compound & space group & functional & remark & enthalpy of mixing ΔH$_{mix}$ from the P-4m2 end members In$_2$PAs and Al$_2$PAs [meV/atom] \\
\hline
Al3InP2As2 & Fmm2 & AM05 & doubtful: it includes the strain energy of another functional's geometry & 3.501 \\